DFT results

Cl-terminated Si(100)-(2×1), one Cl per dimer atom, etch step (*Ge)(*Si)SiCl2 + HCl(g) → (*Si)SiCl3 + *GeH (HCl breaking the Si-Ge back bond; once the site has reacted with 1 Cl2; Ge in place of one of the site's Si neighbours), simulation cell with a 1.18 nm² cross-section parallel to the surface
functional: HSE06-D3(BJ)//r2SCAN+rVV10 with a ωB97M-V cluster correction
remark: r2SCAN+rVV10 missed its lab check on barriers; includes the strain of a crowded layer
intrinsic activation energy (relative to the adsorbed reactant): 1.68 eV
TS energy relative to separated reactants: 1.55 eV
energy barrier for the back reaction: 2.54 eV
overall barrier (largest rise from any state to a later one): 1.68 eV

Co(CO)3(NO) adsorbed on a free monolayer of MoS2, coverage 0.72 per nm², intact
functional: r2SCAN+rVV10
shortest nonbonded N···S distance between adsorbate N and surface S: 3.44 Å

tricarbonyl(1,3-cyclohexadiene)ruthenium adsorbed on amorphous SiO2 with 4.1 F per nm², associative (non-dissociative) adsorption at 0.69 nm⁻²
functional: ωB97M-V//r2SCAN+rVV10
remark: not checked against measurements; one small patch, and a learned potential made the glass; the surface is metastable, as it has a lower form
E_ads (negative for stable adsorption): -0.81 eV

aqueous conversion of [NbO(C2O4)(OH)2(H2O)]⁻ (distorted octahedral, singlet, ligand bound by 2 carboxyl O) to [NbO(C2O4)(OH)2]⁻ (square pyramidal, singlet, ligand bound by 2 carboxyl O), balanced by liquid water; ligand, in any protonation state: oxalate
functional: PBE0-D3(BJ)/SMD//B3LYP-D4 with no outer waters
remark: not checked against measurements
standard-state Gibbs free energy change (25 °C): 0.9 kJ mol⁻¹

SiOCN (amorphous, 11 at% H, model formula Si40O40N18C10H14), reaction Si-N + NH3 → Si-NH2 + H-N of one molecule with one Si-N bond, at one 1.77 Å bond picked as typical, with the attacked Si bonded to 1 O and 3 N, and the leaving N to 3 Si at angles of 119° and 122° to the bond, at the transition state
functional: r2SCAN+rVV10
remark: the glass is a bond-switching model; the highest of 2 saddles
imaginary frequency (rest of the glass fixed): 339 1/cm
Si···N separation of the attacked centre and the leaving atom: 2.07 Å
Si(attacked)–N(molecule) distance: 1.91 Å
internuclear distance r from the transferred H to the N of the attacking molecule: 1.46 Å
leaving N–transferred H separation: 1.15 Å

uncharged aqueous species [Ru(C6H4O2)(H2O)4], octahedral, singlet, ligand bound by 2 phenolic O; ligand, in any protonation state: catecholate
functional: B3LYP-D4/C-PCM with 12 explicit outer waters
mean bond length from Ru to the ligand's phenolic O: 2.095 Å
average ruthenium–water bond length: 2.176 Å
number of hydrogen bonds donated to outer-sphere water molecules: 8
number of hydrogen bonds donated to the solute by outer-shell water molecules: 7

amorphous InGaZnO4 cooled from the melt at 270 K/ps, O atom (bonded to 2 In, 1 Ga and 1 Zn; 3.86 Å from the defect) at interstitial H (charge +1; as a hydroxyl; nearest metals Zn at 2.3 Å, In at 2.5 Å, Zn at 2.8 Å, In at 2.9 Å and Zn at 3.1 Å)
functional: r2SCAN
remark: such values missed their lab check; a learned potential made the glass
C_Q(¹⁷O): 2.92 MHz
electric field gradient asymmetry parameter: 0.26

the Σ3 (441)/(225)[1-10] asymmetric tilt grain boundary in bcc Mo
functional: LAK + Landauer transport
remark: the same calculation in r2SCAN missed its lab check
RA: 0.932 fΩ m²
average reflection probability R for electrons incident from the (441) grain: 50.9 %
average reflection probability R for electrons incident from the (225) grain: 52.5 %
G/A (Landauer): 0.5546 ×10¹⁵ S/m²

Si22C22O33H66 model of organosilicate glass (SiCOH) with a methyl-to-silicon ratio of 1, reaction Si-O + H2 → Si-H + H-O of one molecule with one Si-O bond, one bond chosen for a low TS, 1.64 Å long, coordination 2 O + 2 C at the attacked Si and 2 Si at the leaving O, angle at that O 137°
functional: rev-vdW-DF2 on r2SCAN+rVV10 geometries
remark: barely checked against measurements; the glass is a bond-switching model; probably about 0.2 eV too low, to judge by coupled cluster on molecules
energy of the activated complex relative to the free gas and the bare glass: 2.38 eV
ETS − E(lowest state of the molecule beside the bond): 2.40 eV

tetragonal zirconium dioxide (space group P42/nmc, tetragonal), point defect Au_i
functional: DD-RSH-CAM
remark: this charge state isn't settled
Au–O nearest-neighbour bond length for charge +4: 1.96 Å
Au–O nearest-neighbour bond length for charge +3: 1.94 Å
Au–O nearest-neighbour bond length for charge +1: 2.29 Å
Au–O nearest-neighbour bond length for charge -3: 2.32 Å

bare Ge(100), with buckled dimers (p(2×2)), etch step (*Ge)2(*GeBr)GeBr → the surface without it + GeBr2(g) (GeBr2 leaving, with its neighbour's Br; once the site has reacted with 1 Br2), 1.28 nm² cell
functional: r2SCAN+rVV10
remark: the saddle covers only part of the step
r(Ge-Br) at the TS, bond formed: 3.24 Å
Ge-Br separation at the saddle point (bond broken in the reaction): 3.19 Å
Ge-Ge distance at the transition state (a bond that the reaction breaks, shortest of 3): 2.43 Å
Ge-Ge distance at the transition state (a bond that the reaction breaks, longest of 3): 2.52 Å
ν_imag of the transition state (lower bound): 86 1/cm

SiBCN (amorphous, 8 at% H, model formula Si28B24N54C8H10), one N2 molecule, at one cell's bottleneck, in a ring of 3 Si, 4 B, 1 C and 6 N atoms, centred 1.4 Å from the nearest atom of the undisturbed glass, closest contact N to H 1.91 Å
functional: r2SCAN+rVV10
remark: the glass is a bond-switching model; for the intact gas, which may also react with the glass
length of the jump through the saddle point: 11 Å
maximum net displacement of a glass atom in the jump over the barrier: 0.1 Å
single-jump Ea from the less stable side (coarser settings): 2.36 eV
diffusion barrier of that individual hop from its more stable site, with coarser settings: 2.37 eV